Calculated properties

Task: estimate the DFT-r2SCAN result for an O atom (bonded to 2 Ga and 1 Zn; 2.77 Å from the defect) (the higher in shift of 2 such) at an O vacancy holding two H (charge 0; as two H on metals; the missing O was bonded to 1 Ga and 3 Zn; nearest metals Zn at 1.6 Å, Ga at 2.0 Å, Zn at 2.2 Å, Zn at 2.3 Å and Ga at 3.3 Å) in amorphous gallium-zinc oxide (1:5 Ga:Zn) (remark: not checked against measurements; a learned potential made the glass; with the core hole its sign may differ).
Answer: initial-state oxygen 1s core-electron binding energy minus its mean value in the film without defects 0.05 eV and initial-state ΔBE(O 1s) vs. the same atom without the defect -0.09 eV

Task: estimate the DFT-r2SCAN result for an O atom (bonded to 1 In, 1 Ga and 2 Zn; 3.30 Å from the defect) at an O vacancy (charge 0; the missing O was bonded to 1 Ga and 3 Zn; nearest metals Ga at 1.4 Å, Zn at 1.7 Å, Zn at 1.7 Å, Zn at 2.3 Å and Zn at 3.3 Å) in In-Ga-Zn oxide (amorphous, 1:1:2 metal atomic ratio) (remark: not checked against measurements; a learned potential made the glass; with the core hole its sign may differ).
Answer: initial-state oxygen 1s core-electron binding energy minus its mean value in the film without defects 0.56 eV and initial-state ΔBE(O 1s) vs. the same atom without the defect 0.08 eV